DFT results

At the MS2 level, CsCuF<sub>3</sub> in I4/mcm, tetragonal shows a density of states within about 0.4 eV of the Fermi level of 0.211 states/eV per atom.
According to PBEsol, a neutral niobium monovacancy (next to 6 Mo, 6 Nb and 2 W) in Nb<sub>5</sub>W<sub>2</sub>Mo<sub>5</sub> in C2/m, monoclinic (simulation box of 36 atoms) has a density of states within about 0.4 eV of the Fermi level of 0.695 states/eV per atom.
According to optB88-vdW, Mn<sub>3</sub>Co<sub>5</sub>Ni<sub>2</sub> in P4/mmm, tetragonal (remark: not the ground state) has a density of states within about 0.4 eV of the Fermi level of 1.452 states/eV per atom, a spin polarisation near the Fermi level of -4.65 % and a largest spin moment on one atom of 1.568 μB.
According to vdW-DF-cx, ZrMnZn<sub>4</sub> in F-43m, cubic has a density of states within about 0.4 eV of the Fermi level of 0.494 states/eV per atom, a spin polarisation near the Fermi level of -56.14 % and a largest spin moment on one atom of 2.351 μB.
At the r2SCAN level, a neutral titanium monovacancy in Hf<sub>3</sub>TiC<sub>4</sub> in Pmmm, orthorhombic (simulation box of 32 atoms) shows a density of states within about 0.4 eV of the Fermi level of 0.236 states/eV per atom.
At the TM level, Mo<sub>6</sub>Ni<sub>7</sub> in R-3m, rhombohedral shows a density of states within about 0.4 eV of the Fermi level of 1.192 states/eV per atom.
According to rVV10, a neutral tellurium monovacancy (site 1 of 4) in HfZrSe<sub>2</sub>Te<sub>2</sub> in Pm, monoclinic (simulation box of 24 atoms) has a density of states within about 0.4 eV of the Fermi level of 0.479 states/eV per atom.
According to HSE06, platinum on the aluminum site in B2 PdAl in Pm-3m, cubic (dopant: Pt, 6.25%) has a density of states within about 0.4 eV of the Fermi level of 0.221 states/eV per atom.
According to HSEsol, neutral antisite chromium on the nickel sublattice (site 2 of 3) in CrRh<sub>2</sub>Ni<sub>5</sub> in Pbam, orthorhombic (simulation box of 32 atoms) has a density of states within about 0.4 eV of the Fermi level of 0.750 states/eV per atom.
At the LDA level, SrCaPd<sub>2</sub>P<sub>2</sub> in Pmm2, orthorhombic shows a density of states within about 0.4 eV of the Fermi level of 0.450 states/eV per atom.
According to PBEsol, Ge substituting for Si (6-fold site) in ZrNi6Si4 in P-6m2 (12.5% Ge) (remark: doubtful: the average over energy may be far from the value at the Fermi level itself, and can even change the other way) has a density of states within about 0.4 eV of the Fermi level of 0.503 states/eV per atom.
According to HISS, Ni<sub>2</sub>SeS<sub>3</sub> in P-3m1, trigonal has a density of states within about 0.4 eV of the Fermi level of 0.269 states/eV per atom.